Calculated properties

Rb2NiCl5(100) in #107, 10.5 Å film; vdW-DF2; E_vac − E_VBM: 6.71 eV
monoclinic NaSbS2(001), 8.5 Å film; r²SCAN; E_vac − E_VBM: 4.86 eV
CdSnO2 in P21/m, (100) surface, 11.9 Å film; HSE06; E_vac − E_VBM: 4.67 eV
BeCd3S4(100) in #121, 14.0 Å film; PBEsol; E_vac − E_VBM: 6.16 eV
BaMgS2, (001) film, about 9 Å thick (on the ordered crystal's own axes), with Pb for the outermost Ba; PBEsol; E_vac − E_VBM: 5.45 eV
ordered In0.2Al0.8As0.8Sb0.2(11-20) in #160, 4.1 Å film; PBEsol; E_vac − E_VBM: 5.45 eV
ZrPtSSe3 in #8, free-standing 2D crystal, 2 layers; LDA+SOC (remark: doubtful); E_vac − E_VBM: 5.24 eV
ordered Hg0.5Zn0.5S(010) in #8, 5.9 Å film; GAM; E_vac − E_VBM: 5.88 eV
YHOSe(100) in #11, 15.4 Å film; r2SCAN+D3(BJ)-ATM; E_vac − E_VBM: 5.46 eV
zinc-blende AlAs in F-43m, (110) surface, 4.0 Å film; HSE06@PBE; E_vac − E_VBM: 6.11 eV; vs measured: AlAs (F-43m): ionisation energy = 6 eV
SnGeSeTe in Cc, (010) surface, 8.4 Å film; HISS; E_vac − E_VBM: 5.08 eV
K2PdS2(100) in #55, 6.8 Å film; PBEsol; E_vac − E_VBM: 2.65 eV
Cs2TlVSe4 in I-42m, (001) surface, 11.5 Å film; PBEsol; E_vac − E_VBM: 4.92 eV
ordered Hg0.4Zn0.6Se(100) in #44, 8.2 Å film; PBEsol; E_vac − E_VBM: 5.54 eV
La2OS2, (010) film, about 8 Å thick (on the ordered crystal's own axes), with Se for the outermost S; HSE06; E_vac − E_VBM: 5.27 eV
AgInGeO4(100) in #82, 13.5 Å film; SOGGA; E_vac − E_VBM: 7.00 eV